Computed values

r²SCAN gives V12Sn3Si [Pmmm] a ΔHf of -0.2 eV/atom.
r²SCAN gives PrLu8Y7O16(O2)8 [Cm] a ΔHf of -3.2 eV/atom.
HSEsol predicts that In5As3Se3 [Cm] has a ΔHf of -0.5 eV/atom.
r²SCAN predicts that TaNb4B6 [Cmmm] has a ΔHf of -0.8 eV/atom.
r2SCAN+rVV10 gives LaCuSb2 [P4/nmm] a ΔHf of -0.8 eV/atom.
HSE06 gives Ba8La15SbO32 [R-3m] a ΔHf of -3.1 eV/atom.
r²SCAN predicts that TaNbO4 [C2/m] has a ΔHf of -2.9 eV/atom.
r2SCAN+rVV10 gives LaCu2Ga2 [P4/nmm] a ΔHf of -0.5 eV/atom.
r²SCAN predicts that Y3Au7Si4 [C2/m] has a ΔHf of -0.6 eV/atom.
r2SCAN+U predicts that FeO [Immm] has a ΔHf of -1.4 eV/atom. In the lab, FeO (wüstite, Fm-3m) shows a formation enthalpy of -272 kJ/mol, or -1.41 eV/atom (298.15 K, actual composition about Fe0.95O).
r2SCANh gives Sn16SeS31 [R3m] a ΔHf of -0.5 eV/atom.
r²SCAN gives Mg2SeS [P-4m2] a ΔHf of -1.5 eV/atom.
r2SCAN+rVV10 gives Mg3ZnTe4 [Pmm2] a ΔHf of -0.9 eV/atom.
r2SCAN+U predicts that garnet-type Co3Al2Si3O12 has a ΔHf of -2.6 eV/atom.
HSE06 gives NaTl7S8O24F8 [Cm] a ΔHf of -1.5 eV/atom.
r2SCAN+rVV10 predicts that SrRh3Ge2 [P6/mmm] has a ΔHf of -0.8 eV/atom.
r²SCAN gives HfTaC2 [R-3m] a ΔHf of -0.9 eV/atom.
r2SCAN+rVV10 gives σ-Nb2Al a ΔHf of -0.3 eV/atom.
r²SCAN gives CaPtSi [P21/c] a ΔHf of -1.0 eV/atom.
r²SCAN predicts that ErZnAsO [P4/nmm] has a ΔHf of -2.1 eV/atom.
r2SCANh gives Be16Si16SbAs15P16 [P1] a ΔHf of -0.4 eV/atom.
r2SCAN+rVV10 predicts that sodium ditungstate [Cmc21] has a ΔHf of -2.4 eV/atom. When Na2W2O7 (Cmce) is measured, the formation enthalpy is -574.8 kcal/mol, or -2.266 eV/atom (298 K).
r2SCAN+rVV10 gives tetragonal bismuth oxide bromide a ΔHf of -1.3 eV/atom. In the lab, BiOBr (P4/nmm) shows a formation enthalpy of -297 kJ/mol, or -1.03 eV/atom.
r2SCANh predicts that In2AlN3 [Cmc21] has a ΔHf of -0.6 eV/atom.